| crystal | space group | case | method | remark | result |
|---|---|---|---|---|---|
| K5NaO2Po | P4/mmm | - | r²SCAN+D3(BJ)-ATM | - | electron effective mass m* 0.41 m_0 |
| Cd2OS | P3m1 | at 1.5 GPa | SevenNet-l3i5 (machine-learned potential) | - | lowest optical-branch frequency at the BZ center (negative for an imaginary mode) 40.93 1/cm |
| AgCu2Al | Ama2 | - | PET-MAD-S 1.6 (machine-learned potential) | - | ΔEf -0.07 eV atom⁻¹ |
| rubidium tribromide (RbBr3) | P-1 | on the lattice of KBr3 | PET-OMAD-S (machine-learned potential) | without LO-TO splitting | top zone-centre optical mode 174 1/cm |